Calculated properties

HSE06 hybrid DFT predicts that HfTa2Al2 (P4/mbm) (remark: doubtful: it includes the strain energy of another functional's geometry) has a formation energy of -0.32 eV per atom. HSE06 hybrid DFT gives Nb$_{10}$CuRh (C2/m) a formation energy of -0.08 eV per atom. HSE06 hybrid DFT gives CaBi$_2$O$_4$ (R-3m) (remark: doubtful: it includes the strain energy of another functional's geometry) a formation energy of -1.65 eV per atom. vdW-DF2 predicts that In$_3$BNP$_3$ (Cm) has a formation energy of -0.03 eV per atom. DFT-LDA gives Zr$_2$NiS$_4$ (Cm) (remark: doubtful: it includes the strain energy of another functional's geometry) a formation energy of -1.62 eV per atom. SCAN gives ScIn$_2$Ga$_4$AlAs$_8$ (Pm) (remark: doubtful: it includes the strain energy of another functional's geometry) a formation energy of -0.42 eV per atom. BEEF-vdW gives Y$_2$C$_3$N$_6$ (C2/m) (remark: doubtful: it includes the strain energy of another functional's geometry) a formation energy of -0.85 eV per atom. r2SCAN meta-GGA gives Sr$_4$IrO$_6$ (R-3c) a formation energy of -2.52 eV per atom. SevenNet-l3i5+D3(BJ) (machine-learned potential) predicts that In$_2$Se$_5$ (C2/m) has a formation energy of -0.32 eV per atom. WC gives Mg3S2Se (Immm) (remark: doubtful: it includes the strain energy of another functional's geometry) a formation energy of -1.43 eV per atom. DFT-LDA predicts that Pt$_5$Ag (P4/mmm) (remark: doubtful: it includes the strain energy of another functional's geometry) has a formation energy of 0.02 eV per atom. Experiment gives V2O3 (R-3c) a formation enthalpy of -290 kcal/mol, or -2.52 eV/atom (298 K). DFT (PBEsol) gives vanadium sesquioxide (V$_2$O$_3$) (C2/m) a formation energy of -2.36 eV per atom. HSE06 hybrid DFT gives In4Sn4Bi3Sb (P-43m) (remark: doubtful: it includes the strain energy of another functional's geometry) a formation energy of 0.14 eV per atom. MS2 predicts that ordered In$_{0.5}$Al$_{0.5}$S (C2/m) (remark: doubtful: it includes the strain energy of another functional's geometry) has a formation energy of -0.88 eV per atom. PET-OMat-S (machine-learned potential) gives Sb$_4$Te$_3$ (R-3m) a formation energy of -0.08 eV per atom. vdW-DF2 predicts that ordered HfSe$_{1.2}$Te$_{0.8}$ (Cm) (remark: doubtful: it includes the strain energy of another functional's geometry) has a formation energy of -1.06 eV per atom. DFT (PBEsol) predicts that ScMo$_2$Al$_2$In$_2$ (Imm2) has a formation energy of -0.13 eV per atom. DFT (PBEsol) gives ordered Ba$_{0.5}$Sr$_{0.5}$PtGa (P-3m1) a formation energy of -0.76 eV per atom. HSE06 hybrid DFT predicts that IrAg$_2$Zn$_8$ (Immm) (remark: doubtful: it includes the strain energy of another functional's geometry) has a formation energy of -0.11 eV per atom. rev-vdW-DF2 predicts that SrNiGe$_3$ (I4mm) (remark: doubtful: it includes the strain energy of another functional's geometry) has a formation energy of -0.52 eV per atom. r2SCAN meta-GGA predicts that AgSn$_4$ (Ccce) has a formation energy of 0.14 eV per atom. HSE06 hybrid DFT predicts that Sr$_3$Cu$_2$AgZn$_3$ (P-62c) (remark: doubtful: it includes the strain energy of another functional's geometry) has a formation energy of -0.10 eV per atom. SevenNet-0 (machine-learned potential) gives Mg3PdAu5Zn3 (Imm2) (remark: doubtful: it relaxed to a cell whose proportions differ from the given one's by over 8%) a formation energy of -0.47 eV per atom. r2SCAN+SOC gives ZrSi2-type hafnium digermanide (remark: doubtful: it includes the strain energy of another functional's geometry) a formation energy of -0.48 eV per atom. OFR2 predicts that Ta$_2$IrRu$_5$Si$_4$ (I4/mmm) has a formation energy of -0.52 eV per atom. r2SCAN+D3(BJ) gives YGeS (P4/nmm) a formation energy of -1.62 eV per atom. HSE06 hybrid DFT gives Sc3NiAl5 (P-62m) (remark: doubtful: it includes the strain energy of another functional's geometry) a formation energy of -0.63 eV per atom. r2SCAN meta-GGA predicts that a 2D slab of ordered HfSTe$_{0.75}$Se$_{0.25}$ has a formation energy of -1.46 eV per atom. PET-OMat-S (machine-learned potential) gives ScRuIn (I4mm) a formation energy of -0.41 eV per atom. rMS-RPBEl gives AuCoF$_6$ (P-1) (remark: doubtful: it includes the strain energy of another functional's geometry) a formation energy of -1.22 eV per atom. BEEF-vdW gives Hf$_2$Fe$_2$Ir$_4$Co$_3$NiGa$_4$ (Fmm2) (remark: doubtful: it includes the strain energy of another functional's geometry) a formation energy of -0.42 eV per atom. r2SCAN meta-GGA gives MnFe$_8$ (I4/mmm) (remark: doubtful: it includes the strain energy of another functional's geometry) a formation energy of 0.10 eV per atom.